DFT results

1. orthorhombic TiTa2NbC4 in Cmmm, orthorhombic: LDA volume 10.6 A^3/atom
2. β-NaFeO2-type MgSiN2: r²SCAN harmonic mean of the directional hole effective masses 1.411 m₀
3. cubic NiNbMo2 in Fm-3m, cubic: MACE-MPA-0 (machine-learned potential) Hill shear modulus 33.58 GPa, Young's modulus (Voigt–Reuss–Hill average) 96.07 GPa, elastic tensor component C11 241.9 GPa, elastic tensor component C12 225.2 GPa, elastic tensor component C44 76.54 GPa, VRH Poisson's ratio 0.431
4. rhombohedral BiRuFe2O6 in R3, rhombohedral: SCAN total magnetic moment per atom 0.10 μ_B/atom
5. HfO2 in P42/nmc, +4.5% shear strain between [100] and [001]: PBE (remark: doubtful) lowest Γ-point phonon frequency excluding acoustic modes (imaginary reported as negative) 55.39 cm⁻¹
6. rhombohedral Cu2SnGeO6 in R3, rhombohedral: LDA (remark: doubtful: it includes the strain energy of another functional's geometry) E_f -1.45 eV atom⁻¹
7. orthorhombic Sc2InN3 in Immm, orthorhombic, uniaxial [100] strain of -3.6%: PBE static relative permittivity 49.2
8. WNbTe4, ultrathin sheet: r²SCAN N(E) within ~0.2 eV of EF 0.599 states/eV per atom, average in-plane Young's modulus Y2D 70.63 N/m
9. MgAlCH in P4/mmm: PBEsol lowest Γ-point phonon frequency excluding acoustic modes (imaginary reported as negative) 193.1 cm⁻¹
10. fcc Co: PBE ΘD (elastic) 512.2 K [experimental value: Debye temperature 410 K (cubic)]
11. orthorhombic ZnMn2O4 in Imma, orthorhombic, (001) plane strained biaxially by +0.5%: PBE computed Eg 0.00 eV [experimental value: ZnMn2O4 (spinel, I41/amd): band gap 1.7 eV (p-type)]
12. Pt3Se4Te2 in P-3m1: LDA (remark: doubtful: it includes the strain energy of another functional's geometry) E_f -0.36 eV atom⁻¹
13. orthorhombic TiSi2O6 in C222, orthorhombic, uniaxial [100] strain of +2%: GLLB-SC computed Eg 6.83 eV
14. hexagonal BiGaO3 in P63/mmc, hexagonal, at 3 gigapascals: PBE computed Eg 1.39 eV
15. Sb2Sn2O7 in Fd-3m: SevenNet-0 (machine-learned potential) volume 13.6 A^3/atom
16. trigonal Pb2ZnS3 in P-3m1, trigonal: HSE06 computed Eg 0.50 eV
17. tetragonal MnCo in P4/mmm, tetragonal, (110) plane strained biaxially by -1%: PBEsol total magnetic moment per atom 0.39 μ_B/atom
18. monoclinic InGaAl2N4 in Pm, monoclinic: LDA (remark: doubtful: it includes the strain energy of another functional's geometry) E_f -1.18 eV atom⁻¹
19. monoclinic CoPd2NiGe4 in Pm, monoclinic, (001) plane strained biaxially by -1.5%: r2SCAN+rVV10 N(E) within ~0.2 eV of EF 0.305 states/eV per atom
20. orthorhombic Sn3SiO8 in Pmmm, orthorhombic, (010) plane strained biaxially by -2%: r2SCAN+rVV10 me* 0.24 m₀
21. MoGeSi in I4mm, +1.5% uniaxial strain along [001]: PBEsol computed Eg 0.00 eV
22. zinc-blende SnGe: r²SCAN (remark: without LO-TO splitting) highest-frequency Γ mode without LO–TO splitting 238 cm⁻¹
23. hexagonal Y2MnCoO6 in P-6m2, hexagonal, (11-20) plane strained biaxially by -1%: PBEsol (remark: not the ground state; doubtful: the cells may differ in a second way, such as a distortion that only some of them made, so their differences needn't come from the stated change) N(E) within ~0.2 eV of EF 0.323 states/eV per atom, electron spin polarization in an energy window around EF -70.25 %, largest atomic spin magnetic moment 3.040 Bohr magnetons, E_strain -2.016 meV per atom, avg. in-plane stress (+ = tension) -2.182 GPa
24. orthorhombic TiSiO4 in Cmmm, orthorhombic, constrained to the GeSiO4 lattice: GW (G0W0@PBE) computed Eg 2.99 eV